Calculated properties

crystal, case, functional, remark, activation barrier from the separately adsorbed reactants [eV]
conversion of Ta(CH₃CH(CH₂)CH₃)(CH₃)₃Cl* + H* to Ta(CH₃)₃Cl* + CH₃CH(CH₃)CH₃* over the Al-terminated (110) surface of Al₃Ta, -, r²SCAN+rVV10//rev-vdW-DF2, the same calculation in rev-vdW-DF2 missed its lab check; a lower minimum lies just before the saddle, 0.62
reaction MoH2Cp2* + O* → MoH2(Cp)* + cyclo[CH(O)CHCHCHCH]* on Mo(110) precovered with 11.4 O per nm², lateral cell area: 1.75 nm², r²SCAN+rVV10//rev-vdW-DF2, "the same calculation in rev-vdW-DF2 missed its lab check on clean surfaces' barriers; the layer rearranges into a lower form than its reference; the layer has a lower arrangement that the search missed; the barrier may be far too high, as the path may not begin at the reactant's lowest pose; the barrier may be too low, as DFT didn't follow the whole path; DFT didn't follow the whole path", 1.92
cyclo[CCCH₂CH₂CHCHCHCH₂]_ad + O_ad → cyclo[CCCH₂CH₂CCHCHCH₂]_ad + OH_ad on the (211) surface of Rh, -, rev-vdW-DF2, this method missed its lab check, 1.72
reaction Ir(acac)* + H* → Ir* + Hacac* on Al/Ir-terminated IrAl(110), "Hacac: acetylacetone (enol), acac: acetylacetonate", optB88-vdW//rev-vdW-DF2, the same calculation in rev-vdW-DF2 missed its lab check, 1.63
cyclo[C(CHCH₂)CCCHCH]_ad + O_ad → cyclo[C(CHCH)CCCHCH]_ad + OH_ad on the (101̄5) surface of Ru, -, RPBE//rev-vdW-DF2, -, 1.81
reaction Ir(Me-amd)(CO)2* + H* → Ir(CO)2* + HMe-amd* on Ir(111), "HMe-amd: N,N'-dimethylacetamidine, Me-amd: N,N'-dimethylacetamidinate", optB88-vdW//rev-vdW-DF2, the same calculation in rev-vdW-DF2 missed its lab check; DFT didn't follow the whole path, 1.10
reaction HfCl4* + Si* → HfCl3* + SiCl* on Si-terminated HfSi(210) (axes b < c < a), -, r²SCAN+rVV10//rev-vdW-DF2, "the same calculation in rev-vdW-DF2 missed its lab check; the barrier may be too low, as DFT didn't follow the whole path", 1.63
reaction SiCH3* + H* → CH4* + Si* on Si-terminated tetragonal MoSi2(112) precovered with 14.5 O per nm², lateral cell area: 1.24 nm², rev-vdW-DF2, "this method missed its lab check on clean surfaces' barriers; the surface itself rearranges; the layer rearranges into a higher form than its reference, and a lower one may exist; the layer has a lower arrangement that the search missed; may include a further rebuilding of the surface; a lower minimum lies just before the saddle", 1.86